DFT results

## amorphous WO3 with 4.1 OH per nm² (a model of tungsten's native oxide), reaction C4H10O3P* + H* → C4H10 + HO3P* at a full inhibitor layer of butylphosphonic acid (bound by BuPO3H2 + OH* → PC4H10O3* + H2O; 1.4 per nm²), 1.46 nm² cell
HSE06-D3(BJ)//r2SCAN+rVV10 results
remark: r2SCAN+rVV10 missed its lab check on layers' densities and losses; a lower path may exist; one patch of a glass that a learned potential made
activation barrier: 2.75 eV

## bare TiN(100), reaction RuCpEt(CO)2 → RuC9H10O2* (in which its C bonds to the surface's N; RuCpEt(CO)2 = dicarbonyl(cyclopentadienyl)(ethyl)ruthenium), 1.16 nm² cell
RPBE//r2SCAN+rVV10 results
remark: r2SCAN+rVV10 missed its lab check on barriers; the saddle may be that of another motion
energy barrier with respect to the adsorbed state: 1.24 eV
E_TS − E(separated reactants): 1.70 eV

## clean TiSi2(001) with the C54 structure, reaction Hf(MeCp)2Me2 → Hf(MeCp)2Me* + Me* (Hf(MeCp)2Me2 = dimethylbis(methylcyclopentadienyl)hafnium), supercell area of 1.57 nm²
r2SCAN+rVV10 results
remark: this method missed its lab check on barriers; includes a rearrangement of the surface; the saddle may be that of another motion; the slab has a lower form
energy barrier with respect to the adsorbed state: 0.57 eV

## Si0.5Ge0.5(100)-(2×1):H (1 H per dimer atom), reaction GeCl4 → GeCl3* + Cl* (opening one of the surface's Si-Ge bonds), supercell area of 1.22 nm²
HSE06-D3(BJ)//r2SCAN+rVV10 results
remark: r2SCAN+rVV10 missed its lab check on barriers; a lower path may exist; one random arrangement of the alloy; other bonds change too
energy barrier with respect to the adsorbed state: 1.64 eV
E_TS − E(separated reactants): 1.13 eV

## amorphous MoO3 slab with a surface OH density of 4.1 per nm², modeling the native oxide on molybdenum, reaction O-H* + Ru(PhEt)(Et-chd) → O-Ru(Et-chd)(PhEt·H)* (Ru(PhEt)(Et-chd) = (1-ethyl-1,4-cyclohexadiene)(ethylbenzene)ruthenium), supercell area of 1.46 nm²
HSE06-D3(BJ)//r2SCAN+rVV10 results
remark: r2SCAN+rVV10 missed its lab check on barriers; a higher saddle may lie on the way; a lower path may exist; one patch of a glass that a learned potential made
energy barrier with respect to the adsorbed state: 1.41 eV
E_TS − E(separated reactants): -0.78 eV

## Si(100)-(2×1), with one H on each dimer atom, carrying the product of Ru(PhEt)(Et-chd) → Ru(PhEt)* + Et-chd, reaction RuH(PhEt)* + H2 → RuH2(PhEt·H)*, supercell area of 1.18 nm²
HSE06-D3(BJ)//r2SCAN+rVV10 results
remark: not checked against measurements; a lower path may exist; the precursor's own reaction is doubtful
energy barrier with respect to the adsorbed state: 1.37 eV
E_TS − E(separated reactants): 1.25 eV

## bare (110) face of NiAl, reaction Ru(dmbd)(CO)3 → Ru(dmbd)(CO)2* + CO* (Ru(dmbd)(CO)3 = tricarbonyl(2,3-dimethylbutadiene)ruthenium), supercell area of 0.92 nm²
optB88-vdW//r2SCAN+rVV10 results
remark: r2SCAN+rVV10 missed its lab check on barriers; a higher saddle may lie on the way; the adsorbed molecule has a nearly broken bond
energy barrier with respect to the adsorbed state: 0.01 eV

## a-HfO2 with a surface OH coverage of 6.7 per nm², reaction C8H11O2Si* + H* → C6H6 + C2H6O2Si* at a full inhibitor layer of trimethoxy(phenyl)silane (bound by SiPh(OMe)3 + H* → SiC8H11O2* + CH4O; 2.5 per nm²), supercell area of 1.19 nm²
HSE06-D3(BJ)//r2SCAN+rVV10 results
remark: r2SCAN+rVV10 missed its lab check on layers' densities and losses; one patch of a glass that a learned potential made; other bonds change too
activation barrier: 1.93 eV
reaction energy before product desorption: -0.35 eV
overall reaction energy to the desorbed, non-interacting products: -0.02 eV
gaseous product desorption energy: 0.33 eV

## bare CoSi2(111), ending in a Si-Co-Si trilayer, reaction Ru(tmm)(CO)3 → Ru(tmm)(CO)2* + CO* (with further changes of bonds; Ru(tmm)(CO)3 = tricarbonyl(trimethylenemethane)ruthenium), 1.10 nm² cell
optB88-vdW//r2SCAN+rVV10 results
remark: r2SCAN+rVV10 missed its lab check on barriers; a higher saddle may lie on the way; a lower path may exist; a lower, reacted state exists; includes a rearrangement of the surface; the adsorbed molecule has a nearly broken bond
energy barrier with respect to the adsorbed state: 0.94 eV

## clean W(110), reaction C4H9S* → C4H8 + SH* at a full inhibitor layer of butanethiol (bound by BuSH → C4H9S* + ½ H2; 6.1 per nm²), supercell area of 1.48 nm²
RPBE//r2SCAN+rVV10 results
remark: r2SCAN+rVV10 missed its lab check on layers' densities and losses
activation barrier: 1.94 eV
largest step barrier relative to a minimum on the path: 1.73 eV
reaction energy before product desorption: 1.60 eV
overall reaction energy to the desorbed, non-interacting products: 0.41 eV
gaseous product desorption energy: -1.19 eV

## a-SiO2 with a surface OH coverage of 4.1 per nm², reaction O-H* + Ni(dmap)2 → O-Ni(dmap)* + Hdmap (Ni(dmap)2 = bis(1-dimethylamino-2-propoxo)nickel) at a full inhibitor layer of (dimethylamino)trimethylsilane (bound by SiMe3(NMe2) + H* → SiC3H9* + C2H7N; 2.8 per nm²), supercell area of 1.45 nm²
optB88-vdW//r2SCAN+rVV10 results
remark: not checked against measurements; crowded by its periodic images; from a constrained structure, not a true saddle; its electronic state is in doubt; one patch of a glass that a learned potential made; the slab has a lower form
energy barrier with respect to the adsorbed state: 3.35 eV

## Cu2O(100) with 5.6 bridging OH per nm² (a model of copper's native oxide), carrying the product of Mo(C6H6)2 → C12H11Mo* + H* (by C-H scission), reaction Mo(C6H6)(C6H5)* + H2 → Mo(C6H5)(H2)* + C6H6 (with the co-reactant's H-H bond parted), 1.43 nm² cell
r2SCAN+rVV10 results
remark: not checked against measurements; a higher saddle may lie on the way; a lower path may exist; an approximate top, which may be no true saddle; an unconfirmed saddle; the precursor's own reaction is doubtful
energy barrier with respect to the adsorbed state: 1.38 eV
E_TS − E(separated reactants): 1.27 eV

## clean Ru(0001), reaction C4H7O2* + H2 → nPrCOOH + H* at a full inhibitor layer of butanoic acid (bound by nPrCOOH → C4H7O2* + ½ H2; 6.3 per nm²), supercell area of 1.57 nm²
RPBE//r2SCAN+rVV10 results
remark: r2SCAN+rVV10 missed its lab check on layers' densities and losses
energy barrier with respect to the adsorbed state: 0.90 eV
E_TS − E(separated reactants): 1.00 eV
ΔE_rxn (separated reactants → adsorbed products): 0.67 eV
energy of the separated products relative to the separated reactants: -1.23 eV
net reaction energy with reactants and products at infinite separation and the surface annealed: -1.48 eV
gaseous product desorption energy: -1.90 eV

## Mo(110), with half a layer of O in threefold hollows (2×1), reaction Ru(EtCp)2 → C14H17Ru* + H* (by C-H scission, with the H going to the surface's O; Ru(EtCp)2 = bis(ethylcyclopentadienyl)ruthenium), 1.12 nm² cell
optB88-vdW//r2SCAN+rVV10 results
remark: r2SCAN+rVV10 missed its lab check on barriers; crowded by its periodic images
energy barrier with respect to the adsorbed state: 0.61 eV
E_TS − E(separated reactants): -0.56 eV

## bare Cu(111), reaction C3H4F3S* → C3H4F3* + S* at a full inhibitor layer of CF3C2H4SH (bound by CF3C2H4SH → C3H4SF3* + ½ H2; 6.1 per nm²), 1.48 nm² cell
rev-vdW-DF2//r2SCAN+rVV10 results
remark: r2SCAN+rVV10 missed its lab check on layers' densities and losses; a structure isn't fully relaxed
activation barrier: 1.43 eV

## clean Co(0001), reaction Si(nPr)(OMe)3 → C6H15O3Si* + H* (by C-H scission; Si(nPr)(OMe)3 = trimethoxy(propyl)silane), supercell area of 1.47 nm²
optB88-vdW//r2SCAN+rVV10 results
remark: r2SCAN+rVV10 missed its lab check on barriers
energy barrier with respect to the adsorbed state: 0.91 eV
E_TS − E(separated reactants): -0.42 eV